First-principles data

compound	space group	system	method	remark	result
AlB3P4	Pmm2, no. 25	-	revPBE+D3(BJ)	doubtful: the gap is so narrow that the bands may be crossed or inverted	computed E_g^dir 0.406 eV
Mg3ZnS4	Cmmm, no. 65	-	PBEsol	-	lowest q = 0 optical phonon frequency ν_opt (minus sign if imaginary) 84.00 cm^-1
Na4TeO5	P-1, no. 2	-3.6% (100) biaxial strain	PBE0@PBE	-	computed E_g^dir 4.689 eV
Sc5In2N7	C2/m, no. 12	-	SCAN	doubtful	hole eff. mass (directional harmonic avg.) 0.649 mₑ
PtAl	P3m1, no. 156	-	PBE	-	volume per atom 15.5 Å3/atom
CdTeMoO6	P-421m, no. 113	+2.4% (001) biaxial strain	PET-OMat-S+D3(BJ) (machine-learned potential)	-	strain-induced change in total energy 8.236 meV per atom; mean in-plane stress σ_∥ (positive = tensile) 3.717 GPa
MgCdZnS3	P3m1	-	PBE	-	hole eff. mass (directional harmonic avg.) 0.519 mₑ
Li2AgP	P63/mmc, no. 194	at a pressure of 3 GPa	PBE	-	volume per atom 14.9 Å3/atom
ScInN2	R-3m, no. 166	+1% (10-10) biaxial strain	PBE	-	strain along the (10-10) plane normal -0.582 %
Al3ScN4	P-43m, no. 215	uniaxially strained by +0.8% along [110]	PET-MAD-S 1.6+D3(BJ) (machine-learned potential)	-	strain-induced change in total energy 0.527 meV per atom; uniaxial normal stress (compression negative) 1.904 GPa
GaAlN2	R3m, no. 160	+3% (0001) biaxial strain	PBE	-	cell length a 3.259 Å; unit cell dimension c 15.34 Å; ρ 4.404 g/cm3; ⟨d_NN⟩ 1.938 Å; shortest Ga nearest-neighbour distance 1.985 Å; maximum distance from Ga to its first-shell neighbors 1.993 Å
SnGeO4	Cc, no. 9	-	PBE	-	volume per atom 22.6 Å3/atom
TeI	-	2D sheet, +1.5% in-plane biaxial strain	PBEsol	-	electron affinity 4.65 eV
Pb2HfZrO6	P4/mmm	-	PBEsol	-	ρ 9.194 g/cm3; ⟨d_NN⟩ 2.233 Å; cell length a 4.130 Å; unit cell dimension c 8.261 Å; average nearest-neighbor distance at the 6-coordinate Zr site 2.068 Å
B2NAs	P-6m2, no. 187	at the lattice parameters of B2NP	rev-vdW-DF2	doubtful: two programs disagree under rev-vdW-DF2	computed E_g^dir 0.370 eV
Pb2SnGe	P-4m2, no. 115	-	MACE-MPA-0 (machine-learned potential)	-	VRH shear modulus G 7.81 GPa; Young's modulus (Voigt–Reuss–Hill average) 21.51 GPa; elastic stiffness coefficient c11 40.49 GPa; elastic stiffness coefficient c12 20.17 GPa; elastic stiffness coefficient c13 25.41 GPa; elastic stiffness coefficient c33 37.66 GPa